Computed values

Formula & Space group & System & Functional & Remark & Result \\
\hline
BaFeSeO6 & No. 149 & - & PET-OMat-S+D3(BJ) (machine-learned potential) & - & lowest Γ-point phonon frequency excluding acoustic modes (imaginary reported as negative) 94.28 cm^-1 \\
AgInS2O8 & C2/m & - & r2SCAN & - & unit-cell parameter a 8.215 Å; length of lattice vector b 5.336 Å; unit-cell parameter c 7.383 Å; ρ$_{calc}$ 4.256 g cm⁻³; average nearest-neighbor distance 1.600 Å; ∠(a, c) of the conventional cell 90.12 degrees \\
ZrPdSi & P63mc & - & PBEsol & - & lowest Γ-point phonon frequency excluding acoustic modes (imaginary reported as negative) 121.4 cm^-1 \\
monoclinic C$_8$H$_4$N$_2$S$_2$ & P2$_1$/c & at a pressure of 6 GPa & HSE06+D3(BJ) & - & calculated E$_g$^dir 3.439 eV; directionally averaged hole effective mass (harmonic mean) 1.511 m_0 \\
tetragonal ZrNi$_2$Al$_5$ & I4/mmm & - & AM05 & doubtful: it includes the strain energy of another functional's geometry & formation energy -0.61 eV per atom \\
rhombohedral Ga$_6$Se$_3$S$_2$ & R$\bar{3}$m & - & PET-OMat-S (machine-learned potential) & - & formation energy -0.35 eV per atom \\
MgCd5ZnTe7 & R3m & +2% uniaxial strain along [11-20] & PBEsol & - & atomic volume 33.4 A^3/atom \\
orthorhombic CaMgTi$_4$O$_8$ & Amm2 & - & r2SCAN & - & formation energy -3.14 eV per atom \\
monoclinic Mg$_2$SnSi$_2$O$_8$ & C2/m & with the lattice vectors of Mg$_2$SnGe$_2$O$_8$ & HSE06 & doubtful & directionally averaged hole effective mass (harmonic mean) 2.668 m_0 \\
rhombohedral Al$_6$N$_5$As & R3 & +1% (0001) biaxial strain & PBEsol & - & directionally averaged hole effective mass (harmonic mean) 0.764 m_0; energy difference ΔE with respect to the unstrained lattice 2.583 meV per atom; direction-averaged in-plane stress σ$_{ip}$ (positive for tension) 3.444 GPa \\
tetragonal Pt$_3$HgIn$_2$ & P4/mmm & - & mBEEF & - & DOS near E$_F$ (about ±0.2 eV) 0.430 states/eV per atom \\
Cu2RhAl3 & P4/mmm & - & PBEsol & - & formation energy -0.49 eV per atom \\
cubic LaMn$_2$ & Fd$\bar{3}$m & - & r2SCAN+SOC & not the ground state & magnetization M 2.09 μB/atom \\
Sn2S3Se & C2/m & +2% biaxial strain in the (001) plane, other dimensions held & r2SCAN+D3(BJ) & - & average nearest-neighbor distance 2.594 Å; minimum distance from Sn to its nearest neighbors 2.555 Å; longest Sn–neighbour distance in the first coordination sphere 2.702 Å \\
hexagonal MnAl$_2$Ga & P6$_3$/mmc & ↑↑↓↓ spin order & WC & - & DOS near E$_F$ (about ±0.4 eV) 0.733 states/eV per atom; largest atomic spin magnetic moment 1.276 μB \\
tetragonal YPd$_5$Se & P4/mmm & - & MACE-MPA-0 (machine-learned potential) & - & lowest Γ-point phonon frequency excluding acoustic modes (imaginary reported as negative) 81.91 cm^-1 \\
Mg3Al2O6 & R3m & - & optPBE-vdW & doubtful: it includes the strain energy of another functional's geometry & formation energy -3.01 eV per atom \\
rhombohedral ordered HgSe$_{0.5}$Te$_{0.5}$ & R3m & - & Stillinger-Weber (force field) & - & atomic volume 30.8 A^3/atom \\
trigonal Ge$_2$Bi$_2$S$_5$ & P$\bar{3}$m1 & +2.4% (0001) biaxial strain & rev-vdW-DF2 & - & median photon energy hν for optical transitions 2.617 eV; energy difference ΔE with respect to the unstrained lattice 8.109 meV per atom; direction-averaged in-plane stress σ$_{ip}$ (positive for tension) 2.339 GPa \\
tetragonal ScIrSi$_3$ & I4mm & with the lattice vectors of YIrSi$_3$ & r2SCAN & - & DOS near E$_F$ (about ±0.2 eV) 0.284 states/eV per atom \\
hexagonal ScPd$_6$Pb$_2$ & P$\bar{6}$2m & - & r2SCAN+rVV10 & - & DOS near E$_F$ (about ±0.2 eV) 0.270 states/eV per atom \\
monoclinic Cu$_4$PdSn & C2 & - & TM & doubtful: it includes the strain energy of another functional's geometry & formation energy -0.14 eV per atom \\
monoclinic C$_6$H$_4$Br$_2$S & P2$_1$/c & at a pressure of 1.5 GPa & r2SCAN+D3(BJ) & doubtful & electron effective mass 3.39 m_0 \\
monoclinic VSn$_3$S$_6$Se$_2$ & C2 & - & HSE06 & - & magnetization M 0.08 μB/atom \\